| Compound | Space group | Theory | Remark | Result |
|---|---|---|---|---|
| Mg₂Rh₅GaB₂ | No. 127 | r2SCAN | - | absorption cross section per unit volume of a small sphere in water from 400 to 700 nm 18 μm²/μm³; absorption cross section per unit volume of a small sphere in water from 700 to 1350 nm 7.3 μm²/μm³ |
| G-phase Hf₆Co₁₆Si₇ | - | r2SCAN | - | electronic density of states at the Fermi level N(EF) 0.39 per eV per atom |
| Zr₄MoPd₃ | No. 123 | r2SCAN | - | dNN(Zr–Mo) 2.84 Å; dNN(Zr–Pd) 2.89 Å |
| LaRhGe₃ | No. 107 | r2SCAN | - | stiffness coefficient c11 182 GPa; stiffness coefficient c12 62.8 GPa; stiffness coefficient c13 72.2 GPa; stiffness coefficient c33 172 GPa; stiffness coefficient c44 48.7 GPa; stiffness coefficient c66 49.9 GPa |
| Ca3InO | Pm-3m | r2SCAN | - | dNN(Ca–O) 2.43 Å; dNN(Ca–In) 3.44 Å |
| La₂Co₂Ga | No. 127 | r2SCAN | - | largest sphere-integrated spin magnetisation 1.44 μB; mean spin-splitting energy over the uppermost 1 eV of the occupied bands 0.065 eV; mean spin splitting ⟨ΔEs⟩ of the empty bands (lowest 1 eV) 0.055 eV; maximum current spin polarization 8 %; energy by which the best altermagnetic configuration is favored over the best non-altermagnetic one 20 meV per magnetic atom |
| Mg₃Pd₄Cu | No. 166 | r2SCAN | - | interband part of Im ε(ω) at a photon energy of 3 eV 7.2; interband part of Im ε(ω) at a photon energy of 5 eV 4.8 |
| CaNi₂RhB | No. 123 | r2SCAN | metallic, and in good metals electrons carry most of the heat | bulk-to-shear modulus ratio 2.19; longitudinal speed of sound 5.95 km/s; vt 3.17 km/s; Debye-averaged speed of sound 3.54 km/s; characteristic Debye temperature Θ 447 K; theoretical minimum κL 1.2 W m⁻¹ K⁻¹ |
| MgMnCu₄ | No. 216 | r2SCAN + spin-orbit coupling | - | net spin magnetization 0.59 T |
| Na₂Sm₂PaS₆ | No. 12 | r2SCAN+rVV10 | - | NV (300 K) 7e+20 cm^-3; energy offset ΔE to the next same-spin valence band 2.21 eV; separation of the valence-band edges of the two spin channels 2.24 eV |
| ZrCrRuAl | No. 216 | r2SCAN | - | magnetization M 0.8 μ_B/atom |
| Sc4P3Te | P63/mmc | r2SCAN | - | spectral reflectance R(λ) at 450 nm 41 %; spectral reflectance R(λ) at 550 nm 37 %; spectral reflectance R(λ) at 633 nm 36 %; spectral reflectance R(λ) at 650 nm 35 % |